1. aqueous conversion of [Ge(C6H4O2)2(OH)(H2O)]⁻ (octahedral, singlet, ligand bound by 4 phenolic O) to [Ge(C6H4O2)(C6H5O2)(OH)2]⁻ (trigonal bipyramidal, singlet, ligand bound by 3 phenolic O, protonated at phenolic O), balanced by liquid water; ligand, in any protonation state: catecholate: LC-ωPBE-D3(BJ)/SMD//B3LYP-D4 with no outer waters (remark: not checked against measurements) standard free energy change ΔG° at 25 °C 7.1 kJ/mol
2. bare Ir(111), ordered monolayer of the alkyne C12H5F17 (R-C≡CH → RCC* + ½ H2, R = 1H,1H,2H,2H-perfluorodecyl), 3.14 molecules per nm², 2 per cell: rev-vdW-DF2 (remark: this kind of calculation missed its lab check; such tilts were far too large) mean chain tilt from the substrate normal 39 °
3. monoclinic ScAl₇N₈ (space group Cm, No. 8), Mn at the Al position (MnAl), alloy with ordered site occupancy, 2a crystallographic site with 4 adjacent nitrogen atoms, 1.91 Å away on average: r2SCAN meta-GGA local magnetic moment on the Mn atom in charge state 0, within its PAW sphere 3.58 Bohr magnetons, local magnetic moment on the Mn atom in charge state -1, within its PAW sphere 4.26 Bohr magnetons
4. the first transition state in the aqueous cleavage of the Si-N bond of Si(NHSiH3)2(NH2)-NH2 (a cluster model of silicon nitride) by HO2⁻ (keeping its O-O bond), 3 further explicit waters, etchant at 1 mol/L, associative path; at this point: Si-O forms: B3LYP-D4/C-PCM silicon–nitrogen separation along the bond to the leaving group 1.748 Å, imaginary frequency magnitude 121 cm⁻¹, forming Si–O bond distance 2.476 Å, angle of the bond being formed to the leaving-group bond 80 °
5. gaseous SiF3O, name: trifluorosiloxy radical: G0W0@ωB97X-D3(BJ)//ωB97X-D3(BJ) (remark: not checked against measurements) ionisation energy of occupied level 13, counted from the highest, degenerate levels grouped 33.0 eV, ionisation energy of occupied level 14, counted from the highest, degenerate levels grouped 38.5 eV, ionisation energy of occupied level 15, counted from the highest, degenerate levels grouped 39.4 eV
6. AlN, Mo at the Al position (MoAl), charge -1, spin 2, about C1 symmetry, nucleus: Al with 4 N at 1.86 to 1.91 Å, 3.17 Å from the atom with the most spin: r2SCAN on HSE06 geometries Voronoi atomic spin population ρ 0.019 electrons
7. α-cristobalite SiO₂(101) with a single-silanol density of 4.9 nm⁻², band of the umbrella of CH3 bonded to Si (3 modes per cell) at the reacting site before the step O-SiMe3* + SiH(NMe2)3 → O-SiH(NMe2)2* + SiMe3(NMe2) (earlier: SiMe3(NMe2) binds at O-H and loses NMe2 as HNMe2), 1.6 nm² supercell: r2SCAN+rVV10 (remark: not checked against measurements) per-cell infrared absorption intensity for light polarized normal to the surface 19 km/mol
8. polar o-HfO₂ with 12.5% of the cations replaced by Sc and 3.12% of the O sites left vacant as compensation, (001) film, ε_xx = ε_yy = 0%, single SQS cell (Hf₂₈Sc₄O₆₂): r2SCAN+rVV10 Born effective charge Z* of Sc (average) 3.93 e, Born effective charge Z* of Hf (average) 5.14 e, Born effective charge Z* of O (average) -2.58 e
9. Ge, Ti in an interstitial position (Tiᵢ), at the measured lattice, charge +1, spin 3/2, about Td symmetry, nucleus: Ge with 4 Ge at 2.45 Å, 6.19 Å from the atom with the most spin, mean of 12 alike: HSE06 hybrid DFT (remark: the isotropic part lacks core polarization) ⁷³Ge hyperfine principal value A_1 (ordered by increasing magnitude) -1.30 MHz, ⁷³Ge A-tensor principal component (second largest in magnitude) -1.31 MHz, ⁷³Ge principal hyperfine coupling constant (largest in magnitude) -1.42 MHz
10. monoclinic ZrO₂ (space group P2₁/c, No. 14), Al–Al defect pair (AlZr–AlZr), charge -1, spin 1/2, about C1 symmetry, nucleus: O with 1 Al at 1.92 Å and 1 Zr at 2.22 Å, with the most spin: HSE06 hybrid DFT (remark: this charge is never the stable one) principal component of A(¹⁷O) with the smallest absolute value 57.8 MHz, intermediate-magnitude principal value of the ¹⁷O hyperfine tensor 59.0 MHz, ¹⁷O A-tensor eigenvalue of largest magnitude -293 MHz, core-polarization contribution to the ¹⁷O isotropic hyperfine coupling constant 101 MHz
11. Ru(0001)-(2×2) with 0.25 ML of O in hcp sites, C atom (in CH3Zn; bonded to 3 H and Zn) of reacted ZnMe2 (split into CH3Zn (on Ru) and CH3 (on Ru)), θ = 0.99 nm⁻²: PBEsol ΔSCF on r2SCAN+rVV10 geometries (remark: not checked against measurements; other products may be lower) ΔBE(C 1s) + Φ(adsorbate-free surface), relative to C coordinated to 3 H and one Zn in gaseous ZnMe2 -1.41 eV
12. fluorinated bixbyite Y2O3(111), with 3.1 bridging F per nm², C atom (in C2H5S; bonded to 3 H and C) of reacted EtSH (split into C2H5S (on Y) and H (on O)), coverage 0.52 per nm²: r2SCAN on r2SCAN+rVV10 geometries (remark: other products may be lower) Bader atomic charge q(C) in the electronic ground state 0.04 e, QTAIM charge of C in the presence of the core hole, including the hole's charge -1.11 e, adsorbate's uptake of Bader electrons in response to core ionisation (overstates the charge transfer) 0.12
13. shorted MIM capacitor with a wurtzite Al₀.₆₇Sc₀.₃₃N(0001) dielectric and Pt(111) electrodes, 8 cation planes thick, ordered alloy with zigzag chains of the rarer cation, fcc Pt strained to fit the film, single domain, with In in place of all the outermost cations at its top interface: RPBE on r2SCAN+rVV10 geometries (remark: not checked against measurements; an interface reacted) energy difference between polarization states (up minus down) -1.42 J m⁻²
14. antipolar o-ZrO₂ (Pbca) with 12.5% of cation sites occupied by La and 6.25% by Mo, no applied stress, one SQS realization with cell contents Zr₂₆La₄Mo₂O₆₄: HSE06 on r2SCAN+rVV10 geometries (remark: not checked against measurements) ΔE_HOMO relative to the polar Pca2_1 phase, aligned at the anions 0.07 eV, CBM relative to the polar Pca21 phase's CBM, anion-aligned -0.05 eV
15. bixbyite In₂O₃ (space group Ia3̄, No. 206), Te at the O position (TeO), charge +1, spin 1/2, about C1 symmetry, nucleus: In with 6 O at 2.13 to 2.22 Å, 5.51 Å from the atom with the most spin: r2SCAN on HSE06 geometries (remark: this charge is never the stable one; the isotropic part lacks core polarization) isotropic hyperfine coupling constant a_iso for ¹¹⁵In 62.0 MHz, b(¹¹⁵In) (A∥ = a + 2b) 1.58 MHz
16. a-Ga-Zn-O (cation ratio Ga:Zn = 2:1), Ga atom (bonded to 4 O; 3.17 Å from the defect) at an O vacancy with two H 3.4 and 5.8 Å away (charge +2; as one H on metal and a hydroxyl; the missing O was bonded to 2 Ga and 1 Zn; the metals nearest to the vacant site are Ga at 1.7 Å, Ga at 2.0 Å, Zn at 2.2 Å, Ga at 3.3 Å and Zn at 3.4 Å): r2SCAN meta-GGA (remark: not checked against measurements; a learned potential made the glass; includes a lasting rearrangement of the glass; without the cell's charged background, about 0.2 eV higher per unit of positive charge; with the core hole its sign may differ) initial-state gallium 1s core-electron binding energy minus its mean value in the film without defects 0.03 eV, initial-state Ga 1s core-level binding energy shift relative to the same atom in the defect-free structure 0.06 eV